First-principles data

* Pd5Mg (Cmmm), +1.2% biaxial strain parallel to (001): HSE06 calculated band gap 0.00 eV
* Cu3Mg3S4Te2 (P3m1), at 4 gigapascals: PBEsol lowest optical phonon at the zone centre (negative if imaginary) -25.76 cm⁻¹